First-principles data

A neutral vacancy on the In sublattice in MnCo4In (F-43m) (24-atom cell, from the pure elements) was studied in r²SCAN+rVV10, where its defect formation energy equals 2.7 eV.
In substituting for Zn (6-fold site) in TaZn2 (P63/mmc) (1 in 24) was studied in hybrid DFT (HSE06), where its average DOS within approximately ±0.4 eV of the Fermi level equals 0.347 states/eV per atom.
Within rev-vdW-DF2, Ta2WGe6 (C222) is found to have an average DOS within approximately ±0.2 eV of the Fermi level of 0.296 states/eV per atom.
B on the Si site in wurtzite-stannite Ag2ZnSiS4 (1 in 4) was studied in r²SCAN+D3(BJ)-ATM, where its theoretical widest band gap in the vicinity of the Fermi level equals 1.902 eV and its theoretical energy of the lowest unoccupied state relative to the highest occupied state equals 0.000 eV. In the lab, undoped Ag2ZnSiS4 (monoclinic, Pc) shows a band gap of 3.28 eV (direct).
Within DFT (LDA), a sheet of RhSbS3 is found to have an E_vac − E_CBM of 4.9 eV.
A neutral Zn-on-Y antisite in Y2CoZn (Fm-3m) (32-atom cell, from the pure elements) was studied in PET-OMat-S (machine-learned potential), where its defect formation energy equals 1.1 eV.
Pt3SSe3Te2 (010) (Cm) (5.8 Å film) was studied in DFT (PBEsol), where its mean distance to the closest neighbouring atom equals 2.429 angstrom and its shortest interatomic contact equals 2.250 angstrom.
Within HISS, the (11-20) surface of Au5In2Sb2 (P-3m1) (6.1 Å film) (remark: doubtful: it includes the strain energy of another functional's geometry) is found to have a γ_surf of 0.6 J/m².
Within HISS, ZrNi5Al4 (110) (P4/mmm) (4.1 Å film) (remark: doubtful: it includes the strain energy of another functional's geometry) is found to have a γ_surf of 1.7 J/m².
Within DFT (PBEsol), a neutral La vacancy (12-fold site) in La2Pt3Zn2 (P21/m) (28-atom cell) is found to have an average DOS within approximately ±0.4 eV of the Fermi level of 0.445 states/eV per atom.
LaLu2AlO6 (010) (Pmn2_1) (11.1 Å film) was studied in hybrid DFT (HSE06), where its theoretical E_g equals 4.2 eV.
Within DFT (LDA), P on the O site in Cs4RhO4 (C2/m) (1 in 16) is found to have a total magnetic moment per cell of 9 μB and a highest spin magnetic moment among all atomic sites of 1.491 μB.
Within MACE-MPA-0 (machine-learned potential), Rb2MnHgCl6 (R-3) (remark: not the ground state) is found to have a lowest optical phonon frequency at Γ (imaginary shown as negative) of 12.52 cm⁻¹.
A neutral Ga interstitial in In3Ga2Al2As7 (P1) (28-atom cell) was studied in hybrid DFT (HSE06), where its theoretical widest band gap in the vicinity of the Fermi level equals 0.700 eV and its theoretical energy of the lowest unoccupied state relative to the highest occupied state equals 0.000 eV.
Ru2NiCuAl4 (I4mm) was studied in r²SCAN+rVV10 (remark: doubtful: it includes the strain energy of another functional's geometry), where its E_form equals -0.6 eV atom⁻¹.
A 2D slab of Hf3S3Se2Te (Cm) (1 layer) was studied in r²SCAN-L, where its VBM depth below vacuum equals 5.2 eV.